1. amorphous SiO2 with a methylated surface, used as a model of SiOCH, having 2.8 Si-CH3 and 1.4 OH per square nanometer, reaction O-H* + Ru(acac)3 → O-Ru(acac)2* + Hacac (Ru(acac)3 = tris(acetylacetonato)ruthenium) at a full inhibitor layer of acetic acid (bound by AcOH + OH* → C2H3O2* + H2O; 0.7 per nm²), 1.45 nm² supercell: optB88-vdW//r²SCAN+rVV10 (remark: not checked against measurements; one patch of a glass that a learned potential made; the slab may have a lower form) apparent barrier (transition state vs. separated reactants) 0.95 eV, energy change of reaction from isolated reactants to adsorbed products -0.20 eV, reaction energy from the separated reactants to the separated products 1.30 eV